1. surface reaction Ru(CH2C(CH)CH2)_ads → Ru_ads + CH2C(CH)CH2_ads on Ru(10-15): optB88-vdW//rev-vdW-DF2 (remark: the same calculation in rev-vdW-DF2 missed its lab check; the barrier may be too low, as DFT didn't follow the whole path) ETS − EIS, with the adsorbed reactant as initial state 0.61 eV
2. dissociation of ReO2Cl3 into ReOCl3 and O in the gas phase: r2SCAN-D4//ωB97X-D3(BJ) (remark: not checked against measurements) BDE at 0 K 4.93 eV
3. reaction 1/2 [RhCl(PF3)2]2(g) + 1/4 CH3OH(g) → Rh(s) + 2 PF3(g) + 1/4 CO(g) + HCl(g): ωB97M(2) with measured sublimation enthalpies (remark: the same calculation in ωB97M-V missed its lab check) enthalpy of reaction at 298 K 1.33 eV
4. gas-phase reaction GaMe2Ph → GaMe2 + Ph: a collision-limit estimate on CCSD(T)//PBE0-D3(BJ) (remark: not checked against measurements) upper bound on log10(k∞/s⁻¹) at 200 °C -21.8, upper bound on log10(k∞/s⁻¹) at 300 °C -14.6, upper bound on log10(k∞/s⁻¹) at 400 °C -9.6